Simulation summary

Formula  Space group  System  Functional  Remark  Result
amorphous HfO₂ on an amorphous In₃GaZn₂O₈ substrate  -  O atom (bonded to 1 O at 1.47 Å and 2 Hf at 2.16 to 2.20 Å; bonded to the added O; 0.1 Å into the amorphous HfO2 from the interface) at interstitial O (charge 0; 0.4 Å into the amorphous In3GaZn2O8 from the interface) in a stack  r2SCAN ΔSCF on HSE06 geometries  atoms' shifts narrowly missed their lab check; one small model of the interface  O 1s XPS peak shift toward higher binding energy from the average position inside the amorphous HfO₂ before the defect is introduced 2.27 eV
rock salt AlN with As on 2.08% of the anion sites  -  no applied stress or strain, modeled with an Al₄₈N₄₇As cell  r2SCAN+rVV10  -  mean Bader charge on Al atoms 2.54 e; mean Bader charge on N atoms -2.54 e; mean Bader charge on As atoms -2.45 e
hydroxylated (101) face of α-cristobalite SiO₂ with 4.9 OH nm⁻² present as single silanols  -  band of the C-C stretch of CH3 bonded to C (mixed with the antisymmetric N-C stretch of CH2 bonded to C and N; the highest in wavenumber of 3 such; one mode per cell) at the reacting site after the step O-H* + SiMe3(NEt2) → O-SiMe2(NEt2)* + CH4, cell covering 1.6 square nanometres  rev-vdW-DF2  not checked against measurements; the product may have lower forms  infrared band strength per cell for out-of-plane polarisation 0.0 km/mol
wurtzite AlN  #186  defect pair of a substitutional B impurity at the Al site and a vacancy on the Al sublattice, charge -1, C1 symmetry, atom: the defect's B, with 4 N as neighbours  r2SCAN meta-GGA  -  highest local vibrational mode (LVM) frequency with only this atom allowed to move 704 1/cm; single-atom vibrational frequency along the axis of intermediate stiffness with all other atoms frozen 624 1/cm; single-atom vibrational frequency in the softest direction with all other atoms frozen 556 1/cm
diffusion of the Si self-interstitial along the (103)[010] symmetric tilt grain boundary in C11b MoSi2  -  -  r2SCAN meta-GGA  not checked against measurements  defect segregation energy with respect to bulk MoSi₂ (negative = bound) -0.12 eV
a-InGaZnO₄ at a low density of 4.75 g/cm³  -  O atom (neighbours Zn at 1.89 Å (which has 3 O), Zn at 1.96 Å (4 O), Zn at 2.00 Å (4 O), Zn at 2.04 Å (4 O); 2.74 Å from the defect) at an O vacancy (charge +2; the missing O was bonded to 1 In and 3 Zn; nearest metals Zn at 2.0 Å, Zn at 2.5 Å, In at 2.5 Å, Zn at 2.9 Å and Zn at 3.2 Å)  LAK ΔSCF on r2SCAN geometries  not checked against measurements; a learned potential made the glass; without the cell's charged background, about 0.2 eV higher per unit of positive charge  O 1s XPS binding energy shift vs. the mean over O atoms in the defect-free film 0.09 eV
Cl on O's site in amorphous In-Ga-Zn oxide (In:Ga:Zn = 4:2:3)  -  at an O site originally bonded to In at 2.05 Å, In at 2.10 Å, In at 2.11 Å  HSE06 hybrid DFT  a learned potential made the glass; not checked against measurements; one site in one model; includes a lasting rearrangement of the glass  O vacancy filling energy relative to ½Cl₂ (q = 0 empty, q = +1 filled, E_F at the CBM, negative if exothermic) -1.68 eV; O vacancy filling energy relative to ½Cl₂ (q = +2 empty, q = +1 filled, E_F at the CBM, negative if exothermic) -2.12 eV
beta-Ga₂O₃  -  substitutional Pb impurity at the Ga site, Ga(oct) site, q = +1, N_def = 1×10²⁶ m⁻³, no scattering by free electrons or holes, cell edges a > c > b  r2SCAN + T-matrix and Boltzmann transport  this method missed its lab check on dopants that give free carriers; the defect's scattering is probably a little low  a-axis phonon thermal conductivity at room temperature 10.8 W/m·K; phonon thermal conductivity in the b direction at room temperature 17.6 W/m·K; κ_ph (⊥ ab, T = 300 K) 13.6 W/m·K
third intermediate in the aqueous cleavage of the Si-N bond of Si(NHSiH3)2(NH2)-NHSiH3 (a cluster model of silicon nitride) by HF with HCl  -  3 further explicit waters, etchant at 1 mol/L, its parts already together, associative path; at this point: adduct  ωB97M-V/SMD//B3LYP-D4  -  WBI(Si–N_leaving) 0.54; IAO charge on the central Si atom 1.76 e; q_IAO(leaving N) -0.97 e; Wiberg bond order (WBO) of the new silicon–fluorine bond 0.45
complex of Zn(C₂H₅)₂ with atomic oxygen that precedes the gas-phase abstraction yielding Zn(C₂H₄)(C₂H₅) and OH  -  spin triplet  ωB97X-D3(BJ)  -  entropy relative to the separated reactants at 298 K and 1 bar -99.8 J/(mol K); d(Zn–O) of the additional bond between the reactants 1.83 Å; Mayer bond order (MBO) of the additional Zn–O bond linking the reactants 0.89; sum of Hirshfeld charges on the atoms of the first reactant 0.36 e; net spin population (α − β) on the first reactant moiety 1.04
the gas-phase protolysis HfI4 + CH3C(O)OH → Hf(CH3C(O)O)I3 + HI  -  -  CCSD(T)//ωB97X-D3(BJ)  the same calculation in ωB97M-V missed its lab check on transition metals' reaction enthalpies  Δ_rH(298 K) -29.5 kJ/mol
CuAl2  I4/mcm  Cl-O pair (Cl off-centre on a vacant Al site and interstitial O), θ phase structure, 96-site supercell  r2SCAN meta-GGA  not checked against measurements; the lone Cl has another site of nearly the same energy; may include binding to the vacancy beside Cl  E_bind for the most energetically favourable geometry found (positive if bound) 0.299 eV
dissociation of adsorbed Al(CH₃)₂Cl into Al(CH₃)₂* and Cl* on Al-terminated Al₃Ti(110) bearing 3.6 CH₃CH(CH₃)O per nm²  -  1.4 nm² of surface per periodic cell  r2SCAN+rVV10//rev-vdW-DF2  the same calculation in rev-vdW-DF2 missed its lab check on clean surfaces' barriers; the layer rearranges into a higher form than its reference, and a lower one may exist; an adsorbed state may be short-lived; the saddle has no imaginary mode on a rigid slab  intrinsic activation energy of the surface step, from the adsorbed reactant 0.54 eV
RuAl  #221  Ga randomly substituted for Al, concentration 12% on the aluminum sublattice, 6.1 per 100 sites overall  LDA on PBEsol geometries  -  electronic density of states at the Fermi energy, N(E_F) 0.77 states/(eV atom)
amorphous ternary oxide containing gallium and zinc in a mole ratio of 1 to 2  -  O atom (neighbours Zn at 1.92 Å (which has 3 O), Zn at 1.95 Å (4 O), Zn at 1.97 Å (4 O), Zn at 2.10 Å (4 O); 2.84 Å from the defect) at an O vacancy holding one H (charge 0; as H on metal; the missing O was bonded to 4 Zn; nearest metals Zn at 1.5 Å, Zn at 1.6 Å, Zn at 1.8 Å, Zn at 2.4 Å and Zn at 3.5 Å)  LAK on r2SCAN geometries  a learned potential made the glass; this form is never the stable one in HSE06  integrated s spin density within the atom's PAW sphere 0.005 electrons; l = 1 projected spin population in the atom's PAW augmentation sphere 0.058 electrons
reaction Co(Me-amd)2(g) + 6 SiH2Cl2(g) → CoSi2(s) + 4 SiHCl3(g) + 2 C2H2(g) + 4 HCN(g) + 9 H2(g)  -  Me-amd: N,N'-dimethylacetamidinate  ωB97M-V with measured sublimation enthalpies and rev-vdW-DF2's formation energy of the solid  this method missed its lab check  enthalpy of reaction at 298 K 7.43 eV